First-principles data

- Na$_4$Ac$_3$NpS$_8$ [R$\bar{3}$m]: r2SCAN+rVV10 net magnetic moment μ 0.25 μ_B/atom
- Hf$_6$Fe$_5$Zn [Immm]: DFT-r2SCAN net magnetic moment μ 0.00 μ_B/atom
- CaCoRuO$_6$ [P312]: r2SCAN+U net magnetic moment μ 0.00 μ_B/atom
- CaNp$_4$O$_{12}$ [C2/m]: r2SCAN+U net magnetic moment μ 0.00 μ_B/atom
- Na3CePa2Se6 [C2/m]: r2SCAN+rVV10 net magnetic moment μ 0.00 μ_B/atom
- Ba$_2$Mn$_2$TiSi$_2$O$_9$(PO$_4$) [P$\bar{1}$]: r2SCAN+U net magnetic moment μ 0.43 μ_B/atom
- La2MgIn [P4/mmm]: DFT-r2SCAN net magnetic moment μ 0.00 μ_B/atom
- NaFe$_2$Br$_6$ [C2]: r2SCAN+U+rVV10 net magnetic moment μ 0.00 μ_B/atom
- NpZn$_3$P$_3$ [P6$_3$/mmc]: DFT-r2SCAN net magnetic moment μ 0.57 μ_B/atom
- Mn4Pd15Au [P4/mmm]: DFT-r2SCAN net magnetic moment μ 0.00 μ_B/atom
- Hf2N [R-3m]: DFT-r2SCAN net magnetic moment μ 0.00 μ_B/atom
- TaV$_5$Pt$_2$ [P$\bar{4}$m2]: DFT-r2SCAN net magnetic moment μ 0.00 μ_B/atom
- pentavanadium trisilicide [P6$_3$/mcm]: DFT-r2SCAN net magnetic moment μ 0.24 μ_B/atom
- MgTi$_5$Co$_6$ [Immm]: DFT-r2SCAN net magnetic moment μ 0.33 μ_B/atom
- YI$_2$ [R3m]: r2SCAN+rVV10 net magnetic moment μ 0.00 μ_B/atom
- FeRuO$_4$ [P2$_1$/c]: r2SCAN+U net magnetic moment μ 0.00 μ_B/atom
- La$_5$Ir$_2$In [I4/mcm]: DFT-r2SCAN net magnetic moment μ 0.11 μ_B/atom
- Na2LiNpBr6 [R3]: r2SCAN+U net magnetic moment μ 0.40 μ_B/atom
- MnS$_3$O$_9$ [Cc]: r2SCAN+U net magnetic moment μ 0.00 μ_B/atom
- Re$_2$O$_4$Cl$_5$ [P1]: r2SCAN+rVV10 net magnetic moment μ 0.09 μ_B/atom
- Rb4LaNp3O12 [Im-3m]: DFT-r2SCAN net magnetic moment μ 0.00 μ_B/atom
- Ca$_2$TaWO$_6$ [P2$_1$/m]: r2SCAN+U net magnetic moment μ 0.00 μ_B/atom
- KMnNpCl6 [P-31c]: r2SCAN+U+rVV10 net magnetic moment μ 0.00 μ_B/atom
- Y12Co6Zn [Im-3]: DFT-r2SCAN net magnetic moment μ 0.05 μ_B/atom